| Crystal | Symmetry | Case | Functional | Remark | Calculated E_g^dir [eV] |
|---|---|---|---|---|---|
| tetragonal CrMgO4 (110) surface | I41/amd | 7.0 Å film | DFT-PBEsol | doubtful | 1.880 |
| monoclinic ordered Sn0.5Ge0.5Se2 | C2/m | two-dimensional crystal, 1 layer | MS2 | - | 0.519 |